Simulation summary

lanthanum zinc titanate in Fm$\bar{3}$m, cubic was studied in r2SCAN, where its bulk modulus (K) equals 185 GPa, its shear modulus of elasticity equals 89 GPa and its Young modulus equals 231 GPa.
KAlPH in P3m1 was studied in r²SCAN+rVV10, where its bulk modulus (K) equals 43 GPa, its shear modulus of elasticity equals 28 GPa and its Young modulus equals 69 GPa.
BaNi$_2$Si$_2$ (barium nickel silicide) in Cmcm, orthorhombic was studied in r²SCAN+rVV10, where its bulk modulus (K) equals 72 GPa, its shear modulus of elasticity equals 42 GPa and its Young modulus equals 106 GPa.
Within r²SCAN+rVV10, Ba$_3$PdO (barium palladium oxide) in Pnma, orthorhombic is found to have a bulk modulus (K) of 39 GPa, a shear modulus of elasticity of 15 GPa and a Young modulus of 39 GPa.